## LaSiF7 [P21/m, no. 11]
DFT (r2SCAN) results
distance to the next valence band: 0.00 eV

## SrLaAgSe2S [Cmcm]
r²SCAN+rVV10 results
distance to the next valence band: 0.00 eV

## Cs6H5F [C2/m, no. 12]
r²SCAN+rVV10 results
distance to the next valence band: 0.14 eV

## RbHg2F [Cmcm, no. 63]
r²SCAN+rVV10 results
distance to the next valence band: 1.83 eV

## Y3BiO7 [Cmcm, no. 63]
DFT (r2SCAN) results
distance to the next valence band: 0.05 eV

## Rb2Hf(PO4)2 [P-3, no. 147]
DFT (r2SCAN) results
distance to the next valence band: 0.00 eV

## K2AgSbCl6 [P-1, no. 2]
r²SCAN+rVV10 results
distance to the next valence band: 0.98 eV

## C8H18O4S4 [C2/c, no. 15]
r²SCAN+rVV10 results
distance to the next valence band: 0.00 eV